Computed values

1. bare Mo(110), Mo atom (bonded to 6 C, and to Mo of the surface) of intact adsorbed Mo(CO)6, coverage 0.89 per nm²: r2SCAN on r2SCAN+rVV10 geometries (remark: partly dissociated, with a bond stretched by over 18%) Mo Bader charge (ground state) 1.20 e, Bader charge on Mo in the core-hole state, including the charge of the hole 0.84 e, adsorbate's uptake of Bader electrons in response to core ionisation (overstates the charge transfer) 0.98
2. Σ13 (431)[-111] symmetric tilt grain boundary in rock-salt TiN: r2SCAN (remark: not checked against measurements) Griffith work of fracture to the crystal's plain, relaxed surfaces 3.39 J m-2, bulk cleavage energy on the grain boundary planes 5.87 J m-2
3. hydroxylated monoclinic-phase HfO₂ (001), bridging OH site density 7.6 per nm², reaction O-H* + O-Hf(C5H5)(NMe2)2* → (O)2Hf(C5H5)(NMe2)* + HNMe2 (later ligand exchange; following O-H* + HfCp(NMe2)3 → O-Hf(C5H5)(NMe2)2* + HNMe2; the grafted Hf is bonded to two O and one OH of the surface), in-plane supercell area 1.06 nm²: r2SCAN+rVV10 (remark: not checked against measurements) overall reaction energy, products separated 0.20 eV, reaction energy to separated products at the most favourable site found 0.06 eV, pre-desorption reaction energy (to adsorbed products) -1.15 eV, ΔE_des of the gaseous product 1.35 eV
4. oxygen interstitial (O_i) in a-In-Ga-Zn-O with In:Ga:Zn = 4:2:3, site-averaged: HSE06 (remark: a learned potential made the glass; not checked against measurements, and a related check on crystals missed) (0/-2) thermodynamic transition level above the valence band edge 1.47 eV
5. gaseous MoOBr3: PBE0-D3(BJ) permanent dipole moment 0.82 D, HOMO energy level -7.02 eV, calculated E_LUMO − E_HOMO 2.80 eV, zero-point correction 15.1 kJ/mol, standard molar entropy S°_m(298 K) 403 J/(mol K)
6. gaseous Ta(NtBu)(NH2)3, name: triamido(tert-butylimido)tantalum: ωB97M-V without VV10//ωB97X-D3(BJ) (remark: not checked against measurements) mean static electronic polarisability 19.5 Å^3
7. amorphous Ta2O5 with 4.7 OH per nm², bis(cyclopentadienyl)dimethylhafnium adsorbed, 1.27 nm² cell: r2SCAN+rVV10 (remark: one patch of a glass that a learned potential made; the slab has a lower form) closest approach of the molecule's C to any surface Ta atom 2.73 angstrom, net Bader charge on the adsorbed molecule 0.13 e
8. clean (0001) surface of ruthenium, surface Ru atom (bonded to 9 Ru, and to Ru of the adsorbate; level with the adsorbate-free surface's top heavy atom; one of 3 alike) beside the adsorbed product of the step RuCp2 → Ru(C5H5)* + C5H5*, adsorbate coverage of 0.99 per nm²: RPBE ΔSCF on r2SCAN+rVV10 geometries (remark: its lab check passed, but had no case like this; the product may have lower forms) Ru 3d5/2 core-level binding energy relative to E_F (calibrated against one experimental peak) 279.84 eV, Ru 3d5/2 binding energy shift relative to the substrate peak -0.16 eV
9. sinoite (N₂OSi₂), Mn_Si defect, lowest formation energy configuration for each q: r2SCAN (remark: the supercell may bias an open shell's anisotropy; not checked against measurements) lowest principal value of the force dipole tensor at defect charge q = 0 (positive when it dilates the crystal) 0.7 eV, median of the three elastic dipole tensor eigenvalues for the defect with charge 0 (positive when the crystal tends to expand) 2.5 eV, maximum eigenvalue of the elastic dipole tensor P_ij for q = 0 (positive = expansive) 8.1 eV
10. amorphous HfO₂/amorphous InGaZn₄O₇ heterostructure, added N atom (bonded to 1 Ga at 1.90 Å and 3 Zn at 1.92 to 2.04 Å; 1.5 Å into the amorphous InGaZn4O7 from the interface) at an O vacancy with 2 N in place of 2 O beside it (charge 0; 1.1 Å into the amorphous InGaZn4O7 from the interface) in a stack: PBEsol ΔSCF on HSE06 geometries (remark: atoms' shifts narrowly missed their lab check; one small model of the interface; includes a wider rearrangement of the stack) N 1s photoelectron binding energy E_b (from the a-InGaZn₄O₇ valence-band top, scale anchored to one experimental line) 395.24 eV
11. Ir (Fm3̄m), isolated [110] nanowire with a diameter of 1.24 nm, made, temperature 300 K, axial current flow, 23 atoms in the 1D unit cell: PBEsol + non-self-consistent spin-orbit coupling on rescaled r2SCAN geometries (remark: not checked against measurements; functionals differ widely on its moments; its moments gain little, and may vanish with more k-points) G_ball 22.6 G₀, Sharvin conductance per unit area 1.47 ×10¹⁵ S/m², conductance per unit cross section relative to bulk in the ballistic limit 0.755, conductivity normalised by its bulk value at the same constant τ 0.376
12. amorphous multicomponent oxide with In, Ga and Zn cations in a mole ratio of 2:3:1, O atom (neighbours Ga at 1.83 Å (which has 4 O), Ga at 1.96 Å (4 O), Ga at 2.00 Å (5 O); 2.84 Å from the defect) at an O vacancy (charge +1; the missing O was bonded to 1 In and 2 Ga; nearest metals Ga at 1.9 Å, In at 2.6 Å, Ga at 2.8 Å, In at 3.2 Å and Ga at 3.5 Å): LAK on r2SCAN geometries (remark: a learned potential made the glass; it may ionize in a larger cell; this form is never the stable one in HSE06) s-like net spin within the atom's PAW radius 0.009 electrons, p-electron spin moment of the atom within its PAW sphere 0.041 electrons
13. amorphous Al2O3 with 7.2 OH per nm², MoO2Cl2 adsorbed on a full inhibitor layer of iodoethane (bound by EtI + H* → C2H5* + HI; 4.5 per nm²), less one molecule per cell,, 1.11 nm² cell: transition-state theory on ωB97M-V//r2SCAN+rVV10 (remark: not checked against measurements; one patch of a glass that a learned potential made; the slab has a lower form; with estimated vibrations) Arrhenius activation energy E_a,des for desorption of the intact molecule, T = 400 °C 1.21 eV, log10 of the first-order rate constant for molecular desorption in s⁻¹ at 250 °C 6.2, log10 of the first-order rate constant for molecular desorption in s⁻¹ at 400 °C 8.8, log10 of the first-order rate constant for molecular desorption in s⁻¹ at 550 °C 10.4
14. surface-bound SiH₂CH₃ on (101̄1)-oriented hexagonal MoSi₂ with silicon termination: rev-vdW-DF2 (remark: some starts fell apart, so it may be short-lived) shortest adsorbate-surface Si-Si bond length 2.33 angstrom, minimum adsorbate–surface Si–Mo distance 2.81 angstrom, minimum adsorbate–surface H–Mo distance 1.86 angstrom, adsorbate C–H bond length 1.10 angstrom, adsorbate C–Si bond length 1.88 angstrom, longest Si–H bond in the adsorbed species 1.61 angstrom
15. MgO:Be (rock salt, 4 Be_Mg in 16 f.u.), pseudomorphic (111) film on NbN, one SQS supercell, P1 symmetry: HSE06 on r2SCAN+rVV10 geometries (remark: not checked against measurements; the rock-salt cell is probably only metastable; the rock-salt cell is far from its ideal form; for one orientation of the dopants) calculated VBM–CBM gap 5.39 eV
16. the aqueous cleavage of the Zr-O bond of Zr(OH)2F-OZr(OH)3 (a cluster model of ZrO2) by acid hydrolysis with H3O⁺, 3 further explicit waters, etchant at 1 mol/L, hydrolysis: PBE0-D3(BJ)/SMD//B3LYP-D4 (remark: this method missed its lab check; the metal has fewer neighbors than in many solids, so may react far more easily than its film; the metal may hold too few waters; ωB97M-V's barriers on metals are below measured ones; forms with a further bridge, which can be much lower, were left out) largest free energy barrier at 25 °C measured from the reactants or any preceding minimum 51.1 kJ/mol, base-10 logarithm of the per-bond Eyring rate in s⁻¹ at 25 °C and an etchant concentration of 1 mol L⁻¹ 3.8